Q: What does r2SCAN give for B4 Os2 Re3 V3 (P1) (non-spin-polarized)?
A: The ΔHf is -0.47 eV per atom.